crystal & space group & system & functional & result \\
\hline
monoclinic Al4GaAs5 (aluminum gallium arsenide) & Cm & - & PBE+D3(BJ) & calculated energy band gap 1.27 eV \\
tetragonal Ba2Mn3As2O2 & I-4m2 & Ge_As, 1 in every 8 substituted & PBEsol & substitutional energy 0.93 eV \\